DFT results

At the DFT-r2SCAN level, K2CoH7 in Cm (no spin) shows a ρ of 2.02 g/cm^3 and a crystal binding energy relative to isolated atoms of 2.48 eV atom⁻¹. At the DFT-r2SCAN level, orthorhombic BeSiO3 in Cmme shows a ρ of 2.46 g/cm^3 and a crystal binding energy relative to isolated atoms of 6.34 eV atom⁻¹.